- ordered Mo0.5W0.5O3 (No. 99): r2SCAN (remark: doubtful: the cell and its end members may not have kept one structure) mixing energy relative to WO3 and MoO3 in the P4/nmm structure 2.628 meV per atom